Calculated properties

At the HSE06 level, the (110) face of Au4Al3 [I4/mmm, #139] (4.9 Å thin film) shows a DOS within ~0.2 eV of EF of 0.279 states/eV per atom.
According to HSE06, InAl2GaAs2Sb2 [Cm, #8] has a computed energy band gap of 1.05 eV.